DFT results

## Au1 Br8 Na6 [I4/mmm, tetragonal]
r2SCAN+rVV10 results
volume: 26.8 Å3/atom